* bare Ru(0001), reaction thiophene → C4H4S* (with its ring open), 1.01 nm² cell: optB88-vdW//r²SCAN+rVV10 (remark: not checked against measurements) reaction energy with the products still adsorbed, referenced to the separated reactants -3.39 eV
* elementary step CH3NH* + * → CH3N* + H* on Mo(110): optB88-vdW//rev-vdW-DF2 (remark: not checked against measurements) reaction energy with each species adsorbed separately -1.01 eV